## RbNiAsF6 (P3)
r2SCAN+U results
formation energy: -2.4 eV per atom

## monoclinic Y6GeTe5 (C2/m)
r2SCAN+rVV10 results
theoretical band gap: 0.0 eV

## ScZr2Ni9 (P4/mmm)
DFT-r2SCAN results
volume: 13 Å³ per atom

## triclinic platinum monoboride (P-1)
DFT-r2SCAN results
absorption of a small sphere in water (400 to 700 nm): 9.5 μm²/μm³
absorption of a small sphere in water (700 to 1350 nm): 8.3 μm²/μm³